Simulation summary

formula	case	functional	remark	energy of the crystal that it was cut from relative to the bulk monoclinic (P21/c) phase [meV per cation]
cubic-derived (Fm-3m) HfO2 (111) film with 5 layers of metal ions and vacuum on both sides	clean surface, symmetry-constrained	PBEsol on r2SCAN+rVV10 geometries	not checked against measurements	203.4